DFT results

1. TaAg5Zn4 in P4/mmm: HSEsol theoretical band gap Eg 0.00 eV
2. Co6PdCu in Pmm2: DFT-LDA (remark: doubtful: it includes the strain energy of another functional's geometry) formation energy 0.08 eV/atom
3. CdZn3S2Se2 in Pmm2: HSE06 hybrid DFT theoretical minimum direct band gap 2.228 eV, modulus of rigidity (Hill average) 26.89 GPa, modulus of elasticity (Hill average) 70.82 GPa, ν_VRH 0.317, longitudinal wave speed cL in a polycrystal 4.560 km s⁻¹, transverse acoustic velocity vT in polycrystalline form 2.361 km s⁻¹
4. ScRh4Al3 in Pmmm: DFT (PBEsol) density of states within about 0.2 eV of the Fermi energy 0.282 states/eV per atom
5. RbLiMoO4 in P63: DFT (PBEsol) formation energy -2.18 eV/atom
6. C8H6Se2 in P2_1/c: r2SCAN+D3(BJ)-ATM formation energy 0.09 eV/atom
7. Zr2GeAsTe2 in P-4m2: DFT-LDA formation energy -0.93 eV/atom
8. LaSH in P-6m2, at 9 GPa: evGW0@r2SCAN theoretical minimum direct band gap 4.094 eV